Calculated properties

We ran r²SCAN on WNbTaC3 in P3m1 (ε_biax = -0.5% in the (0001) plane) and found that its atomic volume is 10.9 A^3/atom.
When BaSnNb2O6 in P4/mmm is calculated with GGA-PBEsol, the lattice constant a is 4.054 Å, the c lattice constant is 8.092 Å, the calculated density is 6.714 g cm⁻³, the mean distance to the closest neighbouring atom is 2.187 Å, the shortest Sn nearest-neighbour distance is 2.844 Å and the longest Sn bond length in the first coordination shell is 2.867 Å.
When Pb2HfSnO6 in P4/mmm is calculated with revPBE, the electron effective mass m* is 0.34 m_e.
When a two-dimensional (2D) nanosheet of SiSSe is calculated with GGA-PBE (remark: doubtful), the ionization potential is 5.96 eV.